Computed values

Formula & System & Theory & Remark & O K-edge σ$_{abs}$ at peak 1 of 3 [Mb] & O K-edge absorption cross section at the 2nd of 3 peaks [Mb] & O K-edge XAS peak height (absolute cross section, 3rd of 3 peaks) [Mb] \\
\hline
amorphous InGaZnO4 & O atom (neighbours Zn at 1.97 Å (which has 4 O), Ga at 2.01 Å (6 O), In at 2.11 Å (5 O), In at 2.54 Å (5 O)), defect-free, quenched sample 5, 1 eV broadening, energy scale calibrated to ZnO's measured peak & r2SCAN with half a core hole & not checked against measurements; a learned potential made the glass & 0.81 & 1.11 & 0.87 \\